## Nb2PdSe4S2 [C2/m, No. 12]
r2SCAN+rVV10 results
average Bader charge of Pd: 0.19 e
average Bader charge of Nb: 1.74 e
average Bader charge of Se: -0.57 e
average Bader charge of S: -0.70 e

## Y2Pt3Al4Ge [P-4m2, No. 115]
r²SCAN results
average Bader charge of Y: 1.78 e
average Bader charge of Pt: -3.20 e
average Bader charge of Al: 1.82 e
average Bader charge of Ge: -1.24 e

## Ti2NiIr [Fmmm, No. 69]
r²SCAN results
average Bader charge of Ti: 1.44 e
average Bader charge of Ni: -0.96 e
average Bader charge of Ir: -1.93 e

## ZnGaAsS [R3m, No. 160]
r²SCAN results
average Bader charge of Zn: 0.87 e
average Bader charge of Ga: 0.89 e
average Bader charge of As: -0.79 e
average Bader charge of S: -0.97 e

## FePO4 [Pc, No. 7]
r2SCAN+U results
average Bader charge of Fe: 1.98 e
average Bader charge of P: 3.91 e
average Bader charge of O: -1.47 e

## K2BaPb4 [C2/c]
r²SCAN results
average Bader charge of K: 0.72 e
average Bader charge of Ba: 1.28 e
average Bader charge of Pb: -0.68 e

## SmMn4Al8 [I4/mmm, No. 139]
r²SCAN results
average Bader charge of Sm: 1.36 e
average Bader charge of Mn: -1.07 e
average Bader charge of Al: 0.36 e

## Ca3In2Ge3 [Cmcm, No. 63]
r²SCAN results
average Bader charge of Ca: 1.36 e
average Bader charge of In: -0.13 e
average Bader charge of Ge: -1.27 e

## Zr3Si2 [P4/mbm, No. 127]
r²SCAN results
average Bader charge of Zr: 1.11 e
average Bader charge of Si: -1.67 e

## Zr6NiSi2 [P-62m]
r²SCAN results
average Bader charge of Zr: 1.01 e
average Bader charge of Ni: -2.07 e
average Bader charge of Si: -1.99 e

## Mn2SiO5 [Pnnm, No. 58]
r2SCAN+U results
average Bader charge of Mn: 1.89 e
average Bader charge of Si: 3.32 e
average Bader charge of O: -1.42 e

## Zr2AgZn2 [P4/mbm, No. 127]
r²SCAN results
average Bader charge of Zr: 1.39 e
average Bader charge of Ag: -0.95 e
average Bader charge of Zn: -0.92 e

## MoPt2Au [P4/mmm]
r²SCAN results
average Bader charge of Mo: 1.03 e
average Bader charge of Pt: -0.48 e
average Bader charge of Au: -0.06 e

## Sr2Sn2Bi [P4/mbm, No. 127]
r2SCAN+rVV10 results
average Bader charge of Sr: 1.35 e
average Bader charge of Sn: -1.06 e
average Bader charge of Bi: -0.59 e

## KNa2Sn2I7 [Imm2]
r2SCAN+rVV10 results
average Bader charge of K: 0.89 e
average Bader charge of Na: 0.86 e
average Bader charge of Sn: 0.96 e
average Bader charge of I: -0.65 e

## Ti5Mn4Rh [P4/mmm, No. 123]
r²SCAN results
average Bader charge of Ti: 1.18 e
average Bader charge of Mn: -1.12 e
average Bader charge of Rh: -1.46 e

## Y2ZnAl2 [Immm, No. 71]
r²SCAN results
average Bader charge of Y: 1.44 e
average Bader charge of Zn: -1.57 e
average Bader charge of Al: -0.65 e

## CoPd12Sn3 [P4/mmm]
r²SCAN results
average Bader charge of Co: 0.61 e
average Bader charge of Pd: -0.27 e
average Bader charge of Sn: 0.88 e

## La8SiBi5 [I-4, No. 82]
r2SCAN+rVV10 results
average Bader charge of La: 1.29 e
average Bader charge of Si: -2.03 e
average Bader charge of Bi: -1.66 e

## VRhSi [Pnma, No. 62]
r²SCAN results
average Bader charge of V: 1.15 e
average Bader charge of Rh: -1.32 e
average Bader charge of Si: 0.17 e

## Nb14RhSn [Cmmm]
r²SCAN results
average Bader charge of Nb: 0.16 e
average Bader charge of Rh: -1.38 e
average Bader charge of Sn: -0.87 e

## NiPt [P4/nmm, No. 129]
r²SCAN results
average Bader charge of Ni: 0.24 e
average Bader charge of Pt: -0.24 e

## CdMn3I8 [R-3m, No. 166]
r2SCAN+U+rVV10 results
average Bader charge of Cd: 0.90 e
average Bader charge of Mn: 1.22 e
average Bader charge of I: -0.57 e

## C10H22Br2N4O2 [P-1, No. 2]
r2SCAN+rVV10 results
average Bader charge of C: 0.48 e
average Bader charge of H: 0.19 e
average Bader charge of O: -1.27 e
average Bader charge of N: -1.22 e
average Bader charge of Br: -0.75 e

## thortveitite-type Sc2Ge2O7
r²SCAN results
average Bader charge of Sc: 2.16 e
average Bader charge of Ge: 2.54 e
average Bader charge of O: -1.34 e

## LiMoO2(AsO4) [Pna21, No. 33]
r²SCAN results
average Bader charge of Li: 0.91 e
average Bader charge of Mo: 2.82 e
average Bader charge of As: 2.86 e
average Bader charge of O: -1.10 e

## Sr(BrO3)2·H2O [C2/c, No. 15]
r²SCAN results
average Bader charge of Sr: 1.73 e
average Bader charge of H: 0.62 e
average Bader charge of Br: 2.14 e
average Bader charge of O: -1.04 e

## YRh2In2 [P21/m]
r²SCAN results
average Bader charge of Y: 1.74 e
average Bader charge of Rh: -1.11 e
average Bader charge of In: 0.24 e

## Ca2MnWN4 [Pmn21, No. 31]
r²SCAN results
average Bader charge of Ca: 1.49 e
average Bader charge of Mn: 1.30 e
average Bader charge of W: 2.38 e
average Bader charge of N: -1.66 e

## Ca2Zn3GaAl4 [P-4m2]
r²SCAN results
average Bader charge of Ca: 1.37 e
average Bader charge of Zn: -1.45 e
average Bader charge of Ga: -1.24 e
average Bader charge of Al: 0.71 e

## TiPdPtZn [I-4m2, No. 119]
r²SCAN results
average Bader charge of Ti: 1.55 e
average Bader charge of Pd: -0.62 e
average Bader charge of Pt: -1.23 e
average Bader charge of Zn: 0.30 e

## Ti2Pt8Ge [Immm, No. 71]
r²SCAN results
average Bader charge of Ti: 1.69 e
average Bader charge of Pt: -0.53 e
average Bader charge of Ge: 0.86 e